Calculated properties

BN [F-43m], vacancy of N next to interstitial H, charge +1, nearly C3v symmetry / PBEsol at r²SCAN's lattice / bond length H-B (at the defect) 1.243 Å